DFT results

Pm₃Nd₅N₈ (R-3m, No. 166) | r2SCAN meta-GGA | electron effective mass for density of states calculations 0.37 mₑ | 300 K effective density of conduction-band states NC 5.7e+18 cm^-3 | splitting between the lowest and second-lowest conduction bands 0.00 eV | hole mass 0.44 mₑ | hole DOS effective mass 1.2 mₑ | VB effective density of states at 300 K 3.4e+19 cm^-3
Na₂Mg₃(SO₄)₃(OH)₂·4H₂O (Cmc2₁, No. 36) | r2SCAN meta-GGA | electron effective mass for density of states calculations 0.55 mₑ | 300 K effective density of conduction-band states NC 1e+19 cm^-3 | splitting between the lowest and second-lowest conduction bands 1.33 eV | hole mass 15 mₑ | hole DOS effective mass 11 mₑ | VB effective density of states at 300 K 8.9e+20 cm^-3
LiBaPO4 (P31c) | r2SCAN meta-GGA | electron effective mass for density of states calculations 0.58 mₑ | 300 K effective density of conduction-band states NC 1.1e+19 cm^-3 | splitting between the lowest and second-lowest conduction bands 1.00 eV | hole mass 2.8 mₑ | hole DOS effective mass 4.6 mₑ | VB effective density of states at 300 K 2.5e+20 cm^-3
AgHg2I (R3m) | r2SCAN+rVV10 | electron effective mass for density of states calculations 2.4 mₑ | 300 K effective density of conduction-band states NC 9.2e+19 cm^-3 | splitting between the lowest and second-lowest conduction bands 0.93 eV | hole mass 0.20 mₑ | hole DOS effective mass 0.22 mₑ | VB effective density of states at 300 K 2.6e+18 cm^-3
orthorhombic erbium cobaltite | r2SCAN+U | electron effective mass for density of states calculations 3.3 mₑ | 300 K effective density of conduction-band states NC 1.5e+20 cm^-3 | splitting between the lowest and second-lowest conduction bands 0.00 eV | hole mass 6.1 mₑ | hole DOS effective mass 18 mₑ | VB effective density of states at 300 K 1.9e+21 cm^-3
GaSr₂CsO₄ (Cmcm, No. 63) | r2SCAN meta-GGA | electron effective mass for density of states calculations 0.45 mₑ | 300 K effective density of conduction-band states NC 7.7e+18 cm^-3 | splitting between the lowest and second-lowest conduction bands 0.64 eV | hole mass 4.6 mₑ | hole DOS effective mass 9.9 mₑ | VB effective density of states at 300 K 7.8e+20 cm^-3
potassium tetrachlorocobaltate (P2₁/c, No. 14) | r2SCAN+U+rVV10 | electron effective mass for density of states calculations 21 mₑ | 300 K effective density of conduction-band states NC 2.4e+21 cm^-3 | energy separation to the next conduction band of the same spin 0.01 eV | hole DOS effective mass 15 mₑ | VB effective density of states at 300 K 1.4e+21 cm^-3 | spacing between the uppermost valence band and the next one of like spin 0.02 eV
CaLaCuSeS2 (Cmcm) | r2SCAN meta-GGA | electron effective mass for density of states calculations 1.2 mₑ | 300 K effective density of conduction-band states NC 3.2e+19 cm^-3 | splitting between the lowest and second-lowest conduction bands 0.26 eV | hole mass 1.6 mₑ | hole DOS effective mass 4.0 mₑ | VB effective density of states at 300 K 2e+20 cm^-3